Simulation summary

1. CsNiInCl6 [P312, trigonal]: r2SCAN+U+rVV10 effective density of states for holes at room temperature 5.1e+20 per cm³, energy offset ΔE to the next same-spin valence band 0.00 eV, splitting between the highest spin-up and highest spin-down valence states 0.31 eV
2. SrAg2NpCl8 [P-1]: r2SCAN+rVV10 effective density of states for holes at room temperature 3.2e+20 per cm³, energy offset ΔE to the next same-spin valence band 0.08 eV, splitting between the highest spin-up and highest spin-down valence states 0.00 eV
3. Na2CuHgF8 [P-1, triclinic]: r2SCAN effective density of states for holes at room temperature 1.4e+21 per cm³, energy offset ΔE to the next same-spin valence band 0.78 eV, splitting between the highest spin-up and highest spin-down valence states 0.79 eV
4. NaPbMoF6 [P-31c, trigonal]: r2SCAN+U effective density of states for holes at room temperature 1.3e+20 per cm³, energy offset ΔE to the next same-spin valence band 0.05 eV, splitting between the highest spin-up and highest spin-down valence states 1.76 eV
5. Cs3CoCl7 [P2_1/c, monoclinic]: r2SCAN+U+rVV10 effective density of states for holes at room temperature 1.2e+20 per cm³, energy offset ΔE to the next same-spin valence band 0.00 eV, splitting between the highest spin-up and highest spin-down valence states 0.11 eV
6. GdIn3S6 [P2_1/m, monoclinic]: r2SCAN effective density of states for holes at room temperature 6.9e+19 per cm³, energy offset ΔE to the next same-spin valence band 0.27 eV, splitting between the highest spin-up and highest spin-down valence states 0.04 eV
7. ScCm(BO3)2 [R-3]: r2SCAN effective density of states for holes at room temperature 9.8e+19 per cm³, energy offset ΔE to the next same-spin valence band 0.30 eV, splitting between the highest spin-up and highest spin-down valence states 0.91 eV
8. Rb3Li2RhF9 [P-3m1, trigonal]: r2SCAN effective density of states for holes at room temperature 1.5e+21 per cm³, energy offset ΔE to the next same-spin valence band 0.00 eV, splitting between the highest spin-up and highest spin-down valence states 0.34 eV